At the r2SCAN+rVV10 with HSE06 band edges level, a Sb(0001) contact to MgTiO3(0001) (remark: this method failed a lab check: a barrier's change between two metals on one substrate) shows an electron barrier of 2.76 eV and a hole barrier of 2.50 eV.